Relaxed structures from a DFT study of Cd on B's site at the B core of the 30° Shockley partial in BAs (F-43m)

They can include metastable forms and reference structures, such as a clean host or a free molecule. Learned potentials proposed many of the starting structures, and made any amorphous part.

The defect in the dipole's cell (As288B287Cd, charge -1), relaxed in r2SCAN:
576
Lattice="18.0959 -16.6167 0.8433 17.1672 16.6167 -0.6945 0 0 13.5337" pbc="T T T"
As 10.553 7.95 -0.264
B 12.533 8.626 -0.162
B 24.255 8.642 -0.212
B 14.577 3.105 -0.056
As 14.527 5.176 -0.112
As 20.396 5.176 -0.09
B 16.483 5.865 -0.09
B 22.334 5.875 -0.135
As 16.465 7.936 -0.104
As 22.316 7.937 -0.146
B 18.421 8.624 -0.1
As 12.553 10.705 -0.141
As 18.428 10.695 -0.078
B 14.53 11.393 -0.082
B 20.379 11.383 -0.097
As 18.505 2.412 -0.017
B 20.44 3.108 -0.042
As 14.59 13.469 -0.014
As 20.408 13.454 -0.043
B 16.564 14.166 0.011
As 16.657 -0.352 0.089
B 12.796 0.334 0.077
B 18.585 0.341 0.07
B 22.631 -2.418 0.235
As 10.905 -0.385 0.151
B 10.938 -2.47 0.255
As 24.699 -5.865 0.384
B 9.05 -5.3 0.4
As 9.053 -3.281 0.395
As 26.671 -3.039 0.43
As 7.088 -5.933 0.497
B 26.676 -5.143 0.482
B 5.18 -2.471 0.606
As 5.235 -0.369 0.738
B 28.703 -2.384 0.765
B 3.355 0.353 0.823
As 34.811 -0.357 0.977
B 32.911 0.354 1.028
As 3.551 2.436 1.004
As 28.853 -0.297 1.122
B 5.555 3.113 1.081
As 5.595 5.191 1.157
B 29.115 3.182 1.288
As 29.136 5.233 1.319
B 7.581 5.855 1.321
B 9.567 8.658 1.394
As 9.649 2.366 1.499
As 27.172 2.537 1.49
As 11.565 5.17 1.497
B 25.233 5.952 1.464
As 13.52 7.938 1.543
As 25.227 7.985 1.464
B 11.608 3.092 1.565
B 23.347 3.131 1.595
As 17.468 5.174 1.612
As 23.313 5.201 1.551
B 13.531 5.862 1.561
B 19.414 5.865 1.601
As 19.395 7.932 1.588
B 15.486 8.626 1.585
B 21.341 8.622 1.558
As 15.5 10.7 1.608
As 21.342 10.684 1.575
B 17.464 11.39 1.626
As 8.098 -0.562 1.746
As 15.572 2.412 1.663
As 21.42 2.421 1.658
B 17.515 3.104 1.662
As 17.512 13.464 1.687
B 19.469 14.162 1.678
B 17.759 -13.471 1.842
As 13.742 -0.36 1.803
As 19.567 -0.35 1.78
As 25.374 -0.298 1.782
B 9.905 0.315 1.809
B 15.67 0.341 1.771
B 21.481 0.345 1.759
As 15.806 -14.171 1.85
As 17.8 -11.4 1.904
B 19.761 -10.712 1.923
As 19.776 -8.638 1.949
B 15.861 -7.945 1.945
As 15.844 -5.878 1.934
B 17.788 -5.187 1.924
As 11.911 -3.141 1.95
As 17.741 -3.117 1.877
B 13.834 -2.431 1.886
B 19.681 -2.424 1.877
B 13.912 -10.698 1.954
As 13.916 -8.636 1.975
B 21.74 -7.951 1.993
As 21.73 -5.873 1.977
B 11.942 -5.207 1.991
B 23.693 -5.177 2.041
As 23.655 -3.097 1.973
B 25.612 -2.363 2.032
As 25.694 -8.663 2.142
B 10.018 -7.973 2.08
As 10.013 -5.926 2.086
B 8.071 -2.567 2.078
As 27.676 -5.86 2.212
B 6.117 -5.248 2.212
As 6.131 -3.198 2.248
B 27.156 0.576 2.16
B 29.666 -5.197 2.375
As 29.708 -3.114 2.443
B 6.355 0.319 2.409
B 31.719 -2.442 2.521
As 2.409 -0.361 2.501
B 0.5 0.349 2.546
As 31.921 -0.355 2.681
B 30.033 0.343 2.741
As 6.559 2.388 2.766
As 30.083 2.45 2.916
B 28.165 5.923 3.034
B 8.579 3.03 3.094
B 26.206 3.294 3.144
As 8.579 5.139 3.058
As 26.199 5.301 3.135
As 10.555 7.95 3.12
B 10.555 5.853 3.153
As 22.316 7.942 3.239
B 12.531 8.634 3.217
B 24.256 8.65 3.177
As 12.547 10.719 3.237
As 12.618 2.402 3.307
As 24.321 2.459 3.288
B 14.572 3.101 3.331
B 20.438 3.111 3.343
As 14.525 5.173 3.273
As 20.395 5.179 3.295
B 16.481 5.863 3.295
B 22.333 5.88 3.25
As 16.466 7.935 3.28
B 18.422 8.624 3.285
As 18.432 10.695 3.306
B 14.526 11.396 3.3
B 20.386 11.386 3.286
As 20.425 13.458 3.338
B 24.353 0.364 3.418
As 18.504 2.414 3.368
As 14.575 13.472 3.366
B 16.551 14.166 3.391
As 18.714 -14.176 3.52
B 20.686 -13.475 3.547
As 16.661 -0.352 3.472
As 22.46 -0.337 3.472
B 12.738 0.334 3.482
B 18.584 0.341 3.455
B 14.854 -13.466 3.567
As 14.879 -11.397 3.624
As 20.735 -11.402 3.615
B 16.83 -10.707 3.606
As 16.839 -8.637 3.631
B 18.792 -7.947 3.637
As 18.778 -5.876 3.625
B 14.863 -5.19 3.626
B 20.731 -5.186 3.648
As 14.819 -3.122 3.581
As 20.684 -3.114 3.593
B 10.924 -2.456 3.643
B 16.751 -2.424 3.555
B 22.631 -2.409 3.618
As 10.808 -0.391 3.556
B 22.711 -10.722 3.679
As 11 -8.649 3.744
As 22.732 -8.638 3.701
B 12.94 -7.95 3.679
As 12.926 -5.889 3.67
B 24.706 -7.951 3.799
As 24.71 -5.854 3.766
B 9.025 -5.233 3.791
As 9.014 -3.168 3.789
As 26.7 -3.03 3.805
As 7.082 -5.919 3.885
B 26.688 -5.138 3.856
B 5.212 -2.474 3.987
B 27.231 0.57 3.994
B 28.742 -2.393 4.129
As 5.356 -0.388 4.097
B 3.435 0.344 4.177
As 34.776 -0.356 4.364
As 29.003 -0.318 4.384
B 32.859 0.348 4.407
As 3.567 2.431 4.379
B 5.562 3.108 4.454
As 5.601 5.19 4.535
B 29.138 3.19 4.638
As 27.211 2.523 4.719
As 29.143 5.236 4.692
B 7.584 5.856 4.702
B 9.567 8.662 4.776
As 9.623 2.357 4.889
As 11.559 5.165 4.882
As 23.312 5.201 4.935
B 13.527 5.86 4.943
B 25.239 5.936 4.85
As 13.518 7.937 4.923
As 25.23 7.977 4.85
B 21.339 8.621 4.944
As 25.521 -0.276 5.032
As 15.574 2.412 5.045
As 21.42 2.422 5.042
B 11.595 3.083 4.951
B 17.516 3.105 5.046
B 23.344 3.134 4.98
As 17.468 5.174 4.996
B 19.413 5.865 4.986
As 19.394 7.932 4.973
B 15.485 8.625 4.966
As 15.5 10.7 4.988
As 21.338 10.683 4.963
B 17.465 11.39 5.006
B 15.676 0.341 5.144
B 21.483 0.348 5.138
As 17.513 13.464 5.062
B 19.472 14.162 5.052
As 15.796 -14.175 5.235
B 17.754 -13.473 5.227
As 13.757 -0.36 5.17
As 19.566 -0.35 5.163
B 9.798 0.303 5.246
As 17.797 -11.401 5.288
B 13.916 -10.695 5.333
B 19.759 -10.709 5.307
As 19.777 -8.634 5.333
B 15.862 -7.944 5.328
As 15.845 -5.877 5.318
B 17.789 -5.186 5.308
As 11.914 -3.143 5.326
As 17.74 -3.116 5.26
As 23.675 -3.078 5.349
B 13.836 -2.432 5.265
B 19.68 -2.422 5.259
As 13.918 -8.635 5.357
B 10.019 -7.978 5.449
B 21.743 -7.945 5.376
As 10.014 -5.931 5.449
As 21.737 -5.866 5.359
B 11.944 -5.21 5.368
B 23.703 -5.164 5.42
B 25.645 -2.344 5.394
As 25.695 -8.66 5.524
B 8.044 -2.559 5.547
As 27.676 -5.853 5.597
B 6.11 -5.25 5.604
As 6.117 -3.204 5.651
B 29.664 -5.193 5.761
As 29.704 -3.11 5.835
B 31.707 -2.438 5.909
As 8.039 -0.556 5.91
As 2.436 -0.36 5.853
B 6.241 0.338 5.851
B 0.526 0.35 5.898
As 31.857 -0.346 6.075
B 29.926 0.367 6.134
As 6.532 2.4 6.162
As 30.048 2.454 6.3
As 8.574 5.142 6.444
B 28.169 5.912 6.412
B 8.569 3.036 6.481
B 26.254 3.164 6.491
As 26.226 5.227 6.495
B 10.552 5.854 6.537
As 10.553 7.952 6.503
B 22.334 5.875 6.635
As 22.316 7.938 6.623
B 12.532 8.63 6.596
B 24.253 8.648 6.555
As 12.55 10.71 6.615
B 24.452 0.376 6.729
As 12.627 2.404 6.687
As 24.342 2.445 6.656
B 14.576 3.106 6.713
B 20.441 3.109 6.728
As 14.526 5.177 6.656
As 20.395 5.177 6.679
B 16.482 5.866 6.679
As 16.464 7.937 6.665
B 18.42 8.625 6.669
As 18.426 10.696 6.691
B 14.528 11.395 6.679
B 20.378 11.384 6.672
As 14.583 13.471 6.744
As 20.406 13.455 6.725
As 22.516 -0.335 6.813
B 12.795 0.334 6.846
B 18.58 0.34 6.838
As 18.505 2.412 6.752
B 16.56 14.167 6.767
As 18.721 -14.175 6.897
B 14.835 -13.472 6.95
B 20.692 -13.477 6.924
B 16.749 -2.424 6.939
As 10.904 -0.384 6.92
As 16.654 -0.353 6.857
As 14.873 -11.4 7.007
As 20.738 -11.403 6.995
B 16.826 -10.709 6.99
As 16.838 -8.637 7.014
B 18.793 -7.946 7.02
As 18.78 -5.874 7.007
B 14.86 -5.19 7.01
B 20.735 -5.183 7.029
As 14.816 -3.121 6.965
As 20.689 -3.109 6.97
B 10.938 -2.469 7.023
B 22.638 -2.406 6.99
B 22.713 -10.724 7.06
As 10.995 -8.649 7.125
As 22.733 -8.639 7.083
B 12.938 -7.952 7.061
As 12.921 -5.889 7.054
As 24.709 -5.851 7.149
B 24.706 -7.95 7.181
B 9.049 -5.299 7.168
B 26.685 -5.13 7.24
As 9.053 -3.28 7.164
As 26.692 -3.019 7.192
As 7.086 -5.929 7.265
B 5.179 -2.469 7.375
B 28.721 -2.388 7.525
As 5.234 -0.368 7.507
B 3.353 0.354 7.59
As 34.813 -0.355 7.717
B 32.915 0.355 7.745
As 28.921 -0.31 7.811
As 3.55 2.437 7.771
B 5.554 3.113 7.848
As 5.595 5.192 7.923
B 29.121 3.177 8.042
As 29.138 5.228 8.081
B 7.58 5.857 8.087
As 27.183 2.529 8.191
B 25.245 5.931 8.205
As 25.233 7.971 8.215
B 9.564 8.665 8.16
As 9.648 2.367 8.267
B 11.607 3.093 8.333
As 11.564 5.172 8.264
As 23.322 5.192 8.313
B 13.529 5.866 8.327
As 13.517 7.943 8.308
B 21.342 8.622 8.326
As 21.341 10.684 8.343
B 27.202 0.539 8.406
As 15.573 2.412 8.431
As 21.435 2.418 8.42
B 17.517 3.104 8.43
B 23.365 3.12 8.363
As 17.469 5.174 8.38
B 19.415 5.864 8.37
As 19.395 7.932 8.356
B 15.483 8.63 8.351
As 15.495 10.706 8.376
B 17.459 11.394 8.392
B 19.462 14.163 8.444
As 8.096 -0.562 8.518
As 19.588 -0.35 8.532
As 25.399 -0.306 8.458
B 15.672 0.341 8.54
B 21.514 0.346 8.501
As 17.503 13.468 8.453
As 15.801 -14.172 8.611
B 17.755 -13.471 8.606
As 17.745 -3.115 8.641
B 19.687 -2.423 8.639
As 13.744 -0.36 8.572
B 9.905 0.315 8.577
As 17.799 -11.401 8.669
B 13.912 -10.699 8.718
B 19.76 -10.711 8.688
As 13.916 -8.637 8.74
As 19.777 -8.637 8.715
B 15.861 -7.945 8.71
As 15.845 -5.878 8.7
As 21.733 -5.871 8.741
B 17.79 -5.186 8.689
As 11.911 -3.142 8.717
As 23.657 -3.09 8.729
B 13.835 -2.432 8.654
B 10.02 -7.978 8.843
B 21.74 -7.949 8.759
B 11.943 -5.209 8.756
B 23.695 -5.172 8.804
B 8.07 -2.568 8.846
B 25.609 -2.361 8.783
As 25.693 -8.66 8.908
As 10.014 -5.93 8.851
As 27.674 -5.85 8.98
B 6.117 -5.25 8.981
As 6.13 -3.199 9.017
B 29.669 -5.207 9.134
As 29.722 -3.136 9.203
B 6.352 0.319 9.178
B 31.725 -2.436 9.283
As 2.396 -0.359 9.266
B 0.482 0.35 9.309
As 31.967 -0.348 9.407
B 30.092 0.345 9.454
As 6.557 2.388 9.534
As 30.065 2.446 9.691
As 8.578 5.14 9.825
B 28.17 5.92 9.798
B 8.578 3.031 9.861
B 26.225 3.282 9.906
As 26.203 5.289 9.881
B 10.554 5.855 9.919
As 10.552 7.954 9.887
B 24.262 8.633 9.938
As 14.524 5.175 10.039
B 22.342 5.873 10.015
As 16.465 7.937 10.047
As 22.32 7.936 10.004
B 12.529 8.636 9.985
As 12.544 10.719 10.008
As 12.619 2.403 10.073
As 18.513 2.412 10.133
As 24.343 2.442 10.061
B 14.572 3.103 10.098
B 20.449 3.106 10.108
As 20.402 5.175 10.06
B 16.481 5.864 10.061
B 18.421 8.626 10.051
As 18.429 10.698 10.072
B 14.522 11.402 10.07
B 20.384 11.386 10.053
As 14.568 13.481 10.14
As 20.421 13.459 10.105
As 16.675 -0.351 10.236
As 22.482 -0.341 10.222
B 12.739 0.334 10.249
B 18.605 0.341 10.216
B 24.391 0.339 10.183
B 16.545 14.169 10.163
As 18.706 -14.175 10.286
B 14.839 -13.467 10.334
B 20.681 -13.477 10.313
As 14.823 -3.121 10.347
B 16.757 -2.423 10.321
As 10.809 -0.392 10.323
As 14.879 -11.395 10.391
As 20.732 -11.405 10.381
B 16.828 -10.707 10.372
B 22.708 -10.724 10.445
As 16.839 -8.636 10.397
B 12.943 -7.949 10.444
B 18.791 -7.948 10.402
As 12.928 -5.888 10.436
As 18.777 -5.876 10.39
B 14.866 -5.189 10.392
B 20.73 -5.19 10.413
As 20.686 -3.116 10.356
B 10.925 -2.457 10.41
B 22.633 -2.418 10.382
As 11.002 -8.652 10.508
As 22.728 -8.642 10.468
As 24.703 -5.858 10.534
B 24.702 -7.953 10.564
As 7.087 -5.929 10.649
B 9.026 -5.237 10.557
B 26.677 -5.127 10.624
As 9.014 -3.171 10.556
As 26.685 -3.012 10.579
Cd 27.245 0.419 10.659
B 5.208 -2.475 10.754
B 28.8 -2.448 10.913
As 5.347 -0.389 10.865
B 3.423 0.344 10.946
As 34.764 -0.353 11.14
As 3.562 2.43 11.146
As 29.414 -0.514 11.165
B 32.845 0.35 11.186
B 5.559 3.107 11.22
As 5.598 5.188 11.301
B 29.142 3.24 11.429
As 29.167 5.266 11.463
B 7.582 5.854 11.469
B 9.562 8.663 11.544
As 27.202 2.705 11.594
As 11.558 5.166 11.648
B 25.247 5.918 11.62
As 25.235 7.963 11.617
As 9.622 2.357 11.655
B 11.595 3.084 11.717
B 23.355 3.124 11.749
As 23.318 5.192 11.703
B 13.527 5.861 11.71
As 13.517 7.939 11.691
As 19.395 7.931 11.738
B 15.484 8.627 11.734
B 21.341 8.619 11.708
As 21.339 10.681 11.728
As 15.577 2.412 11.81
As 21.429 2.418 11.81
B 17.519 3.104 11.81
As 17.47 5.174 11.761
B 19.416 5.863 11.75
As 15.499 10.702 11.756
B 17.463 11.392 11.774
As 17.511 13.466 11.832
B 19.47 14.162 11.821
As 13.762 -0.36 11.935
As 19.584 -0.35 11.931
B 15.683 0.341 11.908
B 21.509 0.345 11.909
As 15.785 -14.174 12.004
B 17.746 -13.475 11.995
As 17.746 -3.113 12.027
B 13.838 -2.432 12.031
B 19.687 -2.422 12.026
As 25.322 -0.398 11.976
B 9.798 0.302 12.012
As 17.792 -11.404 12.055
B 13.931 -10.67 12.101
B 19.753 -10.716 12.074
As 13.928 -8.62 12.125
As 19.769 -8.644 12.1
B 21.729 -7.962 12.143
B 15.869 -7.934 12.095
As 15.85 -5.871 12.085
As 21.719 -5.891 12.126
B 11.945 -5.21 12.134
B 17.793 -5.182 12.074
As 11.915 -3.144 12.092
As 23.638 -3.139 12.123
B 10.021 -7.981 12.215
As 10.015 -5.934 12.215
B 23.671 -5.205 12.19
B 25.569 -2.425 12.189
As 25.692 -8.662 12.291
B 8.044 -2.561 12.312
As 27.669 -5.853 12.366
B 6.112 -5.256 12.367
As 6.117 -3.208 12.416
B 29.662 -5.213 12.548
As 29.713 -3.139 12.63
As 2.426 -0.36 12.626
B 6.239 0.337 12.616
B 31.707 -2.438 12.697
As 8.038 -0.558 12.674
B 0.512 0.35 12.677
As 31.869 -0.343 12.905
As 6.532 2.399 12.928
B 29.932 0.376 12.97
As 30.042 2.465 13.075
B 8.568 3.035 13.248
As 8.573 5.141 13.211
B 28.169 5.92 13.186
B 26.232 3.203 13.33
As 26.214 5.252 13.31
B 10.552 5.853 13.303
As 24.332 2.441 13.44
As 12.628 2.404 13.452
As 22.486 -0.341 13.636
B 24.396 0.368 13.596
As 18.716 -14.176 13.666
B 14.833 -13.47 13.725
B 20.689 -13.479 13.691
As 14.817 -3.12 13.732
As 20.684 -3.115 13.744
B 16.751 -2.423 13.705
As 14.874 -11.396 13.776
As 20.735 -11.406 13.762
B 16.826 -10.708 13.759
B 22.71 -10.728 13.827
As 16.838 -8.637 13.782
B 12.94 -7.948 13.83
B 18.791 -7.949 13.788
As 12.923 -5.887 13.822
As 18.777 -5.877 13.776
B 14.861 -5.188 13.777
B 20.73 -5.19 13.798
As 10.996 -8.644 13.896
As 22.728 -8.646 13.85
B 24.702 -7.958 13.95
